Calculated properties

α-cristobalite SiO2(101) with 4.9 single silanols per nm², band of the bend of OH bonded to Si (mixed with the Si-O stretch of OH bonded to Si; motion of the slab's own bonds; the lower in wavenumber of 2 such; one mode per cell) at the reacting site before the step O-SiMe3* + WF6 → O-WF5* + SiMe3F (earlier: SiMe3(NMe2) binds at O-H and loses NMe2 as HNMe2), 1.6 nm² cell / r2SCAN+rVV10 / fraction of the band's vibrational character from the assigned motion 39 %